Compound & Space group & Functional & Formation energy [eV atom⁻¹] & expt. \\
\hline
Ca₃Pd₄Pb₁₃ & P4₂/mmc, No. 131 & r²SCAN & -0.3 & - \\
LaGdSiO₅ & P2₁/c, No. 14 & r²SCAN & -3.6 & - \\
GeO₂ & Pnma, No. 62 & HSE06 & -1.6 & GeO2 (phase not stated): formation enthalpy -580 kJ/mol (298 K) \\
Tl2Cu7Mg16Al7Se32 & Amm2 & r2SCANh & -1.1 & - \\
KCd₂AlO₄ & I4̄2m, No. 121 & r²SCAN & -2.0 & - \\
Hf₂TeS₃ & R3̄m, No. 166 & r2SCAN+rVV10 & -1.6 & - \\
CsAsO₃ & Pbcm, No. 57 & r2SCAN+rVV10 & -1.7 & - \\
LiCa₂ICl₃F & P1̄, No. 2 & r2SCAN+rVV10 & -2.6 & - \\
CuV₃O₈ & P1̄, No. 2 & r2SCAN+rVV10 & -2.3 & - \\
CdSb2O6 & P42/mnm & r2SCAN+rVV10 & -1.6 & - \\
EuAg₁₅BeAl₇B₈O₃₂ & P1, No. 1 & r²SCAN & -1.9 & - \\
LaBiAl₂O₆ & R3, No. 146 & HSE06 & -2.8 & - \\
CaHfTa₂O₈ & P2, No. 3 & PBE0 & -3.2 & - \\
(AsH₃)(H₂S)₃(As₄S₄)₄ & P1, No. 1 & r2SCAN+rVV10 & -0.1 & - \\
LaHf₂NbN₄ & R3̄m, No. 166 & r²SCAN & -1.7 & - \\
Cd₅SeS₄ & R3m, No. 160 & r2SCAN+rVV10 & -0.8 & - \\
Mg₃CoV₄P₁₆O₄₈ & P2, No. 3 & r2SCAN+U & -2.5 & - \\
YAlO₃ & R3̄c, No. 167 & r²SCAN & -3.6 & YAlO3 (perovskite, Pnma): formation enthalpy -1813.4 kJ/mol, or -3.7589 eV/atom (298 K) \\
Mg9Zn3As4Te6 & P3m1 & r2SCAN+rVV10 & -0.8 & - \\
Zn₂Pd₂W₃MoS₁₆ & Cmm2, No. 35 & r2SCAN+rVV10 & -0.5 & - \\
W₂Ni₃Si Laves phase & - & r²SCAN & -0.3 & - \\
Ca₃₆RhN₁₁Te₁₈ & P321, No. 150 & HSEsol & -1.4 & - \\
Mg₆ZnAlSbTe₇ & Pmn2₁, No. 31 & r2SCAN+rVV10 & -0.9 & - \\
CaZr(SO₄)F₄ & I4̄, No. 82 & HSE06 & -3.0 & - \\
Mg₃Si₄O₁₀(OH)₂ & P1̄, No. 2 & r²SCAN & -2.8 & formation enthalpy -1415 kcal/mol, or -2.922 eV/atom (298 K) \\
YMg₃N₃ & P3̄1m, No. 162 & r²SCAN & -1.0 & - \\
LaPt₂B & P6₂22, No. 180 & r²SCAN & -1.0 & - \\
CuMgHgInTe4 & I-4 & HSE06 & -0.5 & - \\
CsKAgPO4 & Pnma & r²SCAN & -2.0 & - \\
Rb₃Ca₂F₇ & I4/mmm, No. 139 & r2SCAN+rVV10 & -3.6 & - \\
MgTi₄Ni₅Pd₁₀ & P4/m, No. 83 & r²SCAN & -0.5 & - \\
V₅Re₄S & Cmcm, No. 63 & PBEsol & -0.4 & - \\